With GGA-PBEsol, we obtain for Mg2As2O7 (magnesium pyroarsenate) (P-1) (on the lattice of Mg2V2O7) (remark: doubtful) a harmonic average of the effective mass of holes over crystal directions of 4.882 m0. With GGA-PBEsol, we obtain for Hg2Zn6S7Se (P3m1) a harmonic average of the effective mass of holes over crystal directions of 0.433 m0. Calculations on Sr2CN2H2 (P-3m1) with rMGGAC yield a harmonic average of the effective mass of holes over crystal directions of 1.389 m0. With HSE06+D3, we obtain for C14H12Cl6Si2 (P-1) (at 1 GPa) (remark: doubtful) a harmonic average of the effective mass of holes over crystal directions of 4.808 m0. With HSE06+D3(BJ), we obtain for C5H4N2O2 (P21/m) (at 2 GPa) (remark: doubtful) a harmonic average of the effective mass of holes over crystal directions of 5.805 m0. Calculations on ordered PbS0.5Se0.5 (P4mm) with LDA (remark: doubtful: the gap is so narrow that the bands may be inverted) yield a harmonic average of the effective mass of holes over crystal directions of 0.124 m0. Calculations on 2H delafossite silver aluminum oxide (+4.5% shear strain between [0001] and [11-20]) with GGA-PBEsol (remark: doubtful: two programs disagree under PBEsol) yield a harmonic average of the effective mass of holes over crystal directions of 4.939 m0. Calculations on FrLiHgSe2 (I-4m2) with r²SCAN yield a harmonic average of the effective mass of holes over crystal directions of 0.437 m0 and a 50th-percentile optical transition energy of 5.302 eV. With r²SCAN, we obtain for LaZrNbO6 (P-31c) (remark: doubtful) a harmonic average of the effective mass of holes over crystal directions of 1.868 m0. Calculations on C16H11IO (P1) with EV93 yield a harmonic average of the effective mass of holes over crystal directions of 2.605 m0. With GLLB-SC, we obtain for GeSi5 (P-3m1) (+2% uniaxial strain along [0001]) a harmonic average of the effective mass of holes over crystal directions of 0.205 m0. Calculations on BaPdO3 (P63/mmc) with BEEF-vdW (remark: doubtful) yield a harmonic average of the effective mass of holes over crystal directions of 2.870 m0. Calculations on C2HgN2O2 (C2/m) with r2SCAN+D3(BJ) (remark: doubtful) yield a harmonic average of the effective mass of holes over crystal directions of 1.563 m0. With LDA, we obtain for CS2 (carbon disulphide) (Pa-3) a harmonic average of the effective mass of holes over crystal directions of 1.211 m0. With OFR2, we obtain for C6H2Br2N2O (P212121) (at 2 GPa) (remark: doubtful) a harmonic average of the effective mass of holes over crystal directions of 5.735 m0. Calculations on MgCoSn2O6 (R3) with r²SCAN (remark: doubtful) yield a harmonic average of the effective mass of holes over crystal directions of 7.870 m0. With GGA-PBEsol, we obtain for In2Al5P7 (R3m) (on the lattice of Ga2Al5P7) a harmonic average of the effective mass of holes over crystal directions of 0.377 m0. Calculations on Mg2CdZnS4 (Cm) with r²SCAN yield a harmonic average of the effective mass of holes over crystal directions of 0.548 m0. Calculations on BaSrScSbO6 (R3) (on the lattice of BaSrScBiO6) with LAK (remark: doubtful) yield a harmonic average of the effective mass of holes over crystal directions of 1.429 m0. With LDA, we obtain for C2Cl4N3As (Cmcm) (remark: doubtful) a harmonic average of the effective mass of holes over crystal directions of 2.035 m0. With AM05, we obtain for ilmenite-type magnesium metagermanate (R-3) (-1.5% uniaxial strain along [1-100], other dimensions held) (remark: doubtful) a harmonic average of the effective mass of holes over crystal directions of 1.645 m0. Calculations on C7BrF4N (Pna21) with HSE06+D3 (remark: doubtful) yield a harmonic average of the effective mass of holes over crystal directions of 3.405 m0. With LDA, we obtain for C5FeO5 (C2/c) (remark: doubtful) a harmonic average of the effective mass of holes over crystal directions of 7.548 m0. Calculations on NaAu3HfTe4 (P-43m) (+3.6% biaxial strain in the (001) plane) with r²SCAN yield a harmonic average of the effective mass of holes over crystal directions of 0.352 m0, an energy relative to the unstrained structure of 11.47 meV atom⁻¹ and a ⟨σ_∥⟩ (tension positive) of 1.616 GPa.